DFT results

* C6H6LiNO4 in P21/c: r2SCAN+rVV10 elastic modulus c46 0.6 GPa
* tetragonal AgGdTe2 in P-421m: r2SCAN+rVV10 elastic modulus c11 67.1 GPa, elastic modulus c12 32.5 GPa, elastic modulus c13 36.2 GPa, elastic modulus c33 61.1 GPa, elastic modulus c44 25.2 GPa, elastic modulus c66 37.9 GPa